Calculated properties

crystal	symmetry	case	theory	result
MoPt4	C2/m	Zn substituting for Pt, 1 in 24	r²SCAN	a-axis lattice constant 8.805 Å; b 3.900 Å; cell length c 6.221 Å; average bond length at the dopant site (12 nearest neighbors) 2.771 Å; ΔV_atom/V_atom -0.222 %
VW3	Fm-3m, No. 225	neutral W-site vacancy (next to 8 W), supercell of 32 atoms, under tungsten-rich conditions	PET-MAD-S 1.6 (machine-learned potential)	E_form 4.18 eV
HfTi2Te6	-	isolated sheet	r²SCAN	a-axis lattice constant 6.713 Å; separation of the outermost nuclei along the surface normal 3.420 Å
Pt3AgCu4	Pmm2, No. 25	-	HSE03	electronic density of states near the Fermi level (within about 0.4 eV) 0.363 states/eV per atom